r²SCAN+rVV10 run on monoclinic BeGe₂F₆ (C2) finished: ΔHf = -2.61 eV per atom